Task: estimate the EV93 result for the (010) face of monoclinic hafnium cobalt silicide Hf2CoSi2 (C2/m, No. 12) (d_slab = 5.8 Å).
Answer: electronic DOS in a window of about ±0.2 eV centered on the Fermi energy 0.958 states/eV per atom

Q: What does DFT-r2SCAN give for the (110) surface of BaIrIn2 (Cmcm) (12.3 Å film) (remark: doubtful)?
A: The electronic DOS in a window of about ±0.2 eV centered on the Fermi energy is 0.696 states/eV per atom.

Task: estimate the DFT-HSE06 result for the (11-20) face of trigonal HfTi3C2As2 (P3m1, No. 156) (d_slab = 4.8 Å).
Answer: electronic DOS in a window of about ±0.2 eV centered on the Fermi energy 0.230 states/eV per atom

Q: What does DFT-HSE06 give for the (001) face of monoclinic zirconium tantalum oxide ZrTaO4 (P2_1/c, No. 14) (d_slab = 7.9 Å)?
A: The electronic DOS in a window of about ±0.2 eV centered on the Fermi energy is 0.326 states/eV per atom.

Q: What does HSEsol give for the (100) face of tetragonal Zr-Ni-Sn compound Zr2Ni2Sn (P4_2/mnm, No. 136) (d_slab = 7.0 Å)?
A: The electronic DOS in a window of about ±0.2 eV centered on the Fermi energy is 0.563 states/eV per atom.

Task: estimate the r²SCAN+SOC result for the (001) face of tetragonal hafnium cobalt nitride Hf2CoN2 (I4/mmm, No. 139) (d_slab = 5.8 Å).
Answer: electronic DOS in a window of about ±0.2 eV centered on the Fermi energy 0.216 states/eV per atom, largest on-site spin moment 1.101 μ_B and maximum magnitude of the site-projected orbital moment 0.048 μ_B

Q: What does HSE03 give for the (110) surface of InSn3Se4 (P4/mmm) (14.8 Å film) (remark: doubtful: the k-mesh, or the interpolation on it, may be too coarse)?
A: The electronic DOS in a window of about ±0.2 eV centered on the Fermi energy is 0.206 states/eV per atom.

Q: What does HISS+SOC give for a thin (101)-oriented layer of Sr-Ni-Ga compound SrNi2Ga2 (~12 Å thick, indexed on the ordered crystal's axes)?
A: The electronic DOS in a window of about ±0.2 eV centered on the Fermi energy is 0.398 states/eV per atom.

Task: estimate the DFT (LDA) result for the (110) face of tetragonal La-Y-Al compound LaYAl2 (P4/mmm, No. 123) (d_slab = 20.6 Å).
Answer: electronic DOS in a window of about ±0.2 eV centered on the Fermi energy 0.542 states/eV per atom

Q: What does r²SCAN+SOC give for the (110) face of MnP-type platinum monogermanide (Pnma, No. 62) (d_slab = 7.8 Å)?
A: The electronic DOS in a window of about ±0.2 eV centered on the Fermi energy is 0.392 states/eV per atom.

Q: What does MS-B86bl give for the (10-10) face of hexagonal aluminum carbide Al2C (P6_3/mmc, No. 194) (d_slab = 13.5 Å)?
A: The electronic DOS in a window of about ±0.2 eV centered on the Fermi energy is 0.062 states/eV per atom.

Task: estimate the DFT-HSE06 result for the (001) face of monoclinic Mg-Au-Al compound MgAu8Al2 (C2/m, No. 12) (d_slab = 12.4 Å).
Answer: electronic DOS in a window of about ±0.2 eV centered on the Fermi energy 0.222 states/eV per atom

Q: What does DFT-r2SCAN give for the (001) face of orthorhombic gadolinium ruthenium boride GdRu2B2 (Fddd, No. 70) (d_slab = 4.9 Å)?
A: The electronic DOS in a window of about ±0.2 eV centered on the Fermi energy is 0.430 states/eV per atom, the spin polarization near E_F is 6.09 % and the largest on-site spin moment is 6.803 μ_B.

Task: estimate the DFT-HSE06 result for the (100) face of monoclinic strontium platinum iodide Sr2PtI (P2_1/m, No. 11) (d_slab = 12.3 Å) (remark: doubtful).
Answer: electronic DOS in a window of about ±0.2 eV centered on the Fermi energy 0.278 states/eV per atom

Task: estimate the DFT (LDA) result for the (100) face of tetragonal Fe-Pt compound FePt3 (I4/mmm, No. 139) (d_slab = 3.9 Å).
Answer: electronic DOS in a window of about ±0.2 eV centered on the Fermi energy 1.257 states/eV per atom, spin polarization near E_F -39.57 % and largest on-site spin moment 3.304 μ_B

Task: estimate the r²SCAN+SOC result for tetragonal Ba-Mg compound Ba3Mg2 (P4/mmm, No. 123).
Answer: electronic DOS in a window of about ±0.2 eV centered on the Fermi energy 0.986 states/eV per atom